DFT results

Within LAK on r2SCAN geometries, an O atom (bonded to 2 In and 2 Zn; 3.18 Å from the defect) at an O vacancy (charge +2; the missing O was bonded to 1 Ga and 3 Zn; nearest metals Zn at 2.1 Å, Zn at 2.1 Å, Ga at 2.1 Å, Zn at 2.3 Å and Ga at 3.1 Å) in amorphous InGaZnO4 (a-InGaZnO4) (remark: such values missed their lab check; a learned potential made the glass) is found to have a ¹⁷O quadrupole coupling C_Q (eQV_zz/h) of -1.16 MHz.
Within r2SCAN+rVV10//rev-vdW-DF2, the adsorbed-state dissociation Sc(CH3C(O)CHC(CH2)O)* → Sc* + CH3C(O)CHC(CH2)O* on Al3Sc(111) terminated by both Al and Sc (remark: the same calculation in rev-vdW-DF2 missed its lab check; the saddle has no imaginary mode on a rigid slab; DFT didn't follow the whole path) is found to have an E_TS − E_IS, with the adsorbed reactant as initial state of 2.03 eV.
the gas-phase dissociative ionization e⁻ + SeCl(NEtMe) → SeCl⁺ + NEtMe + 2 e⁻ was studied in CCSD(T)//ωB97X-D3(BJ) (remark: not checked against measurements), where its thermodynamic energy threshold E_thr at 0 K equals 11.72 eV.
Sb in place of one Al atom 2.4 Å below the Al(111) surface was studied in RPBE on rescaled rev-vdW-DF2 geometries (remark: the same calculation in rev-vdW-DF2 missed its lab check on pure metals), where its reaction energy of Sb-for-Al substitution by SbH3 gas, with 3/2 H2(g) and solid Al as by-products equals -0.02 eV and its energy of segregation from the corresponding site 4.7 Å deep to this site (negative if favorable) equals -0.09 eV.
Within harmonic transition-state theory on r2SCAN+rVV10//rev-vdW-DF2, the reaction [CH3][N]1[Si]2[N]([CH3])[C]12[CH3]* → cyclo[C(CH3)N(CH3)SiN(CH3)]* on Ru(10-11) (remark: the same calculation in rev-vdW-DF2 missed its lab check on barriers; the barrier may be far too high, as the path may not begin at the reactant's lowest pose; further bonds break past the saddle) is found to have a lg(k_rev/s⁻¹) at 300 °C of 7.9.
Interstitial H diffusion in vanadium carbide (VC) [Fm-3m, No. 225] was studied in r2SCAN+rVV10 on rescaled r2SCAN geometries (remark: not checked against measurements; run without spin, though r2SCAN would give the crystal moments), where its activation barrier for 3D migration neglecting zero-point vibrational energy equals 0.39 eV and its 3D diffusion barrier with r2SCAN zero-point correction equals 0.27 eV.
CH3N(CH)CH* dissociation into CH3NCH* and CH* on Ir(111) was studied in non-spin-polarized r2SCAN+rVV10//rev-vdW-DF2 (remark: the same calculation in rev-vdW-DF2 missed its lab check; these minima needn't be the lowest), where its forward reaction barrier relative to the local minimum directly before the TS equals 0.699 eV and its reverse barrier height measured from the first local minimum past the saddle point equals 1.309 eV.
Within PBEsol ΔSCF on HSE06 geometries, a Ga atom (bonded to 1 H at 1.56 Å and 3 As at 2.47 to 2.48 Å; 1.0 Å into the GaAs from the interface) in a stack of HfO2-covered GaAs(110) (remark: atoms' shifts narrowly missed their lab check; one small model of the interface) is found to have a Ga 2p core-level shift with respect to the mean binding energy in the GaAs interior of -0.43 eV, an initial-state component of the gallium 2p chemical shift from the mean peak position inside the GaAs of -0.53 eV and a final-state term of ΔE_B(Ga 2p) relative to the mean line in the GaAs interior of 0.10 eV.
Within HSE06 on r2SCAN geometries, a Ga atom (bonded to 5 O; 2.89 Å from the defect) at interstitial H (charge -1; as H on metal; nearest metals Ga at 1.6 Å, Ga at 2.1 Å, Ga at 2.9 Å, Zn at 3.1 Å and Zn at 3.2 Å) in amorphous gallium-zinc oxide (2:1 Ga:Zn) (remark: such values missed their lab check; a learned potential made the glass; usually not the lowest form at this charge; includes a lasting rearrangement of the glass) is found to have a ⁷¹Ga QCC (C_Q) of -24.7 MHz.
Within transition-state theory on optB88-vdW//r2SCAN+rVV10, the reaction O-H* + AlHMe2 → O-AlHMe* + CH4 (AlHMe2 = hydridodimethylaluminium) on SiOCH, modeled as methylated amorphous SiO2 with 2.8 Si-CH3 and 1.4 OH per nm² (cell footprint 1.45 nm², gas pressure set to 10 Pa) (remark: r2SCAN+rVV10 missed its lab check on sticking probabilities; one patch of a glass that a learned potential made; the slab may have a lower form; with estimated vibrations) is found to have a log10 of the net rate per site in s⁻¹ at 150 °C, ignoring competing reactions of 4.5, a log10 of the net rate per site in s⁻¹ at 250 °C, ignoring competing reactions of 4.4, a log10 of the net rate per site in s⁻¹ at 350 °C, ignoring competing reactions of 4.0 and a log10 of the net rate per site in s⁻¹ at 450 °C, ignoring competing reactions of 3.5.
Within harmonic transition-state theory on RPBE//rev-vdW-DF2, the reaction CHCCCCH* → CHCCC* + CH* on Mo(110) is found to have a log10 of the forward rate constant in s⁻¹ at 200 °C of 8.1, a log10 of the forward rate constant in s⁻¹ at 300 °C of 9.0, a log10 of the forward rate constant in s⁻¹ at 400 °C of 9.7 and a log10 of the reverse rate constant in s⁻¹ at 300 °C, per site at unit coverages of 1.7.
Within r2SCAN+rVV10, an isolated Al2O3(100) slab of 6 cation layers built from the θ phase (C2/m) (2×1 slab supercell, top and bottom each binding 3 H2O per 33 Å² cell, (hkl) in the 11.8 × 2.9 × 5.6 Å setting) (remark: not checked against measurements) is found to have an in-plane surface stress τ in the direction of the 5.81 Å cell vector (positive in tension) of 1.96 N/m, a τ_⊥ (surface stress normal to the 5.81 Å cell edge, tension positive) of 2.94 N/m and a magnitude of the surface shear stress along the 5.81 Å cell edge of 0.13 N/m.
Si-terminated fluorite CoSi2(111) with one surface Si vacancy per cell (cut with its top layer 0.77 Å above the next (Co) layer, 147 Å² surface cell) was studied in r2SCAN + Boltzmann transport (remark: this method missed its lab check on pure metals), where its fraction of drift momentum lost in surface scattering, 1 - p (0 if specular) equals 0.704, its one surface's contribution to (ρ − ρ_0)d in a thick film equals 13.28 μΩ cm nm, its diffuse scattering cross section per defect equals 57.3 Å² and its surface-defect resistivity increase times thickness, referred to the clean surface, per 1 nm⁻² of defects equals 10.81 μΩ cm nm.
Within PBE0-D3(BJ)/SMD//B3LYP-D4, the Si-Si bond-breaking attack of HF2⁻(aq) on the SiH2(OH)-SiH(SiH3)2 cluster model of silicon (with 3 extra explicit water molecules and 1 M etchant, via an associative route) (remark: this method missed its lab check; the change with temperature is unreliable) is found to have a per-bond log10 TST rate (rate in s⁻¹) for 1 M etchant at T = 80 °C of 3.0.
Within transition-state theory on optB88-vdW//r2SCAN+rVV10, the reaction Mo(CO)6 → Mo(CO)5* + CO on amorphous Si3N4 with 4.3 NH2 and 4.3 NH per nm² (1.16 nm² cell, gas at 10 Pa) (remark: r2SCAN+rVV10 missed its lab check on sticking probabilities; its edge-sharing tetrahedra may be unusually reactive; one patch of a glass that a learned potential made; the slab has a lower form) is found to have a log10 of the net rate per site in s⁻¹ at 150 °C, ignoring competing reactions of -6.2, a log10 of the net rate per site in s⁻¹ at 250 °C, ignoring competing reactions of -5.1, a log10 of the net rate per site in s⁻¹ at 350 °C, ignoring competing reactions of -4.3 and a log10 of the net rate per site in s⁻¹ at 450 °C, ignoring competing reactions of -3.7.
the gas-phase dissociation Pt(CO)2(NCMe) → Pt(CO)(NCMe) + CO (NCMe: acetonitrile) was studied in B2GP-PLYP-D3(BJ)//ωB97X-D3(BJ) (remark: not checked against measurements), where its BDE at 0 K equals 0.69 eV.